According to LAK on r2SCAN geometries, a Ga atom (bonded to 5 O; 3.78 Å from the defect) at an O vacancy holding two H (charge 0; as two H on metals; the missing O was bonded to 2 Ga and 1 Zn; nearest metals Ga at 1.9 Å, Zn at 2.1 Å, Ga at 2.5 Å, Ga at 3.1 Å and Zn at 3.4 Å) in amorphous InGaZnO4 (a-InGaZnO4) (remark: such values missed their lab check; a learned potential made the glass) has a C_Q (e²qQ/h) of ⁷¹Ga of 8.5 MHz.